Calculated properties

DFT-HSE06 run on YPdAl in Pnma, (001) surface, 7.7 Å film finished: calculated band gap = 0.00 eV
DFT-PBEsol run on BaNi2Si in R-3m, no. 166 finished: bulk modulus B = 78 GPa